With r2SCAN+U, we obtain for the nickel vanadium oxide NiV<sub>2</sub>O<sub>6</sub> (C2/m, No. 12) (element: O, face: (2 0 -1)) an E<sub>f</sub>(V_O) at the surface of 2.62 eV. Calculations on InVO4 (Cmcm) with DFT-r2SCAN yield an E<sub>f</sub>(V_O) at the surface of 3.36 eV. Calculations on the calcium cobalt oxide CaCo<sub>2</sub>O<sub>4</sub> (I4<sub>1</sub>/a, No. 88) with r2SCAN+U yield an E<sub>f</sub>(V_O) at the surface of 0.67 eV. Calculations on orthorhombic Mo<sub>3</sub>Cr<sub>2</sub>O<sub>12</sub> (Pbcn, No. 60) (element: O, u: Mo 0) with r2SCAN+U with 0 eV on Mo yield an E<sub>f</sub>(V_O) at the surface of 4.44 eV. With DFT-r2SCAN, we obtain for the scandium tungsten oxide ScWO<sub>4</sub> (P-1, No. 2) (element: O, face: (1 1 -1)) an E<sub>f</sub>(V_O) at the surface of 4.48 eV. With r2SCAN+U, we obtain for TaVO5 (Pnma) (element: O) an E<sub>f</sub>(V_O) at the surface of 3.34 eV. With r2SCAN+U, we obtain for the barium vanadium oxide Ba<sub>2</sub>V<sub>3</sub>O<sub>9</sub> (P2<sub>1</sub>, No. 4) an E<sub>f</sub>(V_O) at the surface of 3.72 eV. Calculations on the hafnium tin oxide Hf<sub>3</sub>SnO<sub>8</sub> (P-1, No. 2) (element: O, face: (-1 2 1)) with DFT-r2SCAN yield an E<sub>f</sub>(V_O) at the surface of 3.26 eV. Calculations on V<sub>6</sub>Mg<sub>2</sub>Cu<sub>8</sub>BaO<sub>26</sub> (Pm, No. 6) with r2SCAN+U yield an E<sub>f</sub>(V_O) at the surface of 1.43 eV. Calculations on the barium dysprosium nickel oxide BaDy<sub>2</sub>NiO<sub>5</sub> (Immm, No. 71) with r2SCAN+U yield an E<sub>f</sub>(V_O) at the surface of 4.88 eV. With r2SCAN+U, we obtain for the strontium molybdenum oxide SrMoO<sub>3</sub> (C2/m, No. 12) an E<sub>f</sub>(V_O) at the surface of 4.47 eV. Calculations on MoO3 (Ama2) with r2SCAN+U yield an E<sub>f</sub>(V_O) at the surface of 2.56 eV. With r2SCAN+U, we obtain for Mo2O3 (R-3c) (element: O, face: (0 1 2)) an E<sub>f</sub>(V_O) at the surface of 4.84 eV. With DFT-r2SCAN, we obtain for scheelite-type YVO4 (I41/a) an E<sub>f</sub>(V_O) at the surface of 4.30 eV. Calculations on CaLaAlO4 (Cmcm) (element: O) with DFT-r2SCAN yield an E<sub>f</sub>(V_O) at the surface of 6.21 eV. With r2SCAN+U, we obtain for La4Ni3O8 (I4/mmm) an E<sub>f</sub>(V_O) at the surface of 3.98 eV. With r2SCAN+U, we obtain for ordered Ba<sub>0.25</sub>Sr<sub>0.75</sub>TiO<sub>3</sub> (P4/mmm, No. 123) (element: O) an E<sub>f</sub>(V_O) at the surface of 4.97 eV. With r2SCAN+U, we obtain for GdMo5O8 (P21/c) an E<sub>f</sub>(V_O) at the surface of 3.59 eV. With r2SCAN+U, we obtain for NdMnO3 (Pnma) an E<sub>f</sub>(V_O) at the surface of 3.65 eV. With DFT-r2SCAN, we obtain for Mg2Mn3O8 (C2/m) an E<sub>f</sub>(V_O) at the surface of 3.49 eV. With r2SCAN+U, we obtain for Sr2MoO5 (P1) an E<sub>f</sub>(V_O) at the surface of 3.84 eV. Calculations on Ni<sub>2</sub>SiO<sub>4</sub> (Fd-3m, No. 227) (element: O, face: (1 0 0)) with r2SCAN+U yield an E<sub>f</sub>(V_O) at the surface of 3.57 eV. With DFT-r2SCAN, we obtain for sinhalite (AlMgBO<sub>4</sub>) an E<sub>f</sub>(V_O) at the surface of 6.14 eV. Calculations on monoclinic MoGd<sub>2</sub>O<sub>6</sub> with r2SCAN+U yield an E<sub>f</sub>(V_O) at the surface of 3.05 eV. With DFT-r2SCAN, we obtain for orthorhombic FeYO<sub>3</sub> an E<sub>f</sub>(V_O) at the surface of 3.31 eV. With r2SCAN+U, we obtain for the vanadium oxide V<sub>3</sub>O<sub>7</sub> (C2/c, No. 15) an E<sub>f</sub>(V_O) at the surface of 2.19 eV. With r2SCAN+U, we obtain for the barium vanadium oxide BaV<sub>2</sub>O<sub>6</sub> (C222, No. 21) (element: O) an E<sub>f</sub>(V_O) at the surface of 2.76 eV. With DFT-r2SCAN, we obtain for fergusonite NbSmO<sub>4</sub> an E<sub>f</sub>(V_O) at the surface of 6.11 eV. With r2SCAN+U, we obtain for FeCrO3 (R-3) an E<sub>f</sub>(V_O) at the surface of 4.38 eV. Calculations on kotoite (Mg<sub>3</sub>B<sub>2</sub>O<sub>6</sub>) with DFT-r2SCAN yield an E<sub>f</sub>(V_O) at the surface of 6.55 eV. With r2SCAN+U, we obtain for Magnéli phase V<sub>4</sub>O<sub>7</sub> (element: O, face: (0 1 1)) an E<sub>f</sub>(V_O) at the surface of 3.70 eV. Calculations on CaMgGeO4 (Pnma) with r2SCAN+U yield an E<sub>f</sub>(V_O) at the surface of 3.91 eV.